Computed values

We ran r²SCAN on monteponite (CdO) (+1.6% biaxial strain parallel to (001)) and found that its density of states within about 0.2 eV of the Fermi level is 0.057 states/eV per atom, its energy relative to the unstrained cell is 4.137 meV/atom and its mean in-plane stress, positive in tension is 3.186 GPa.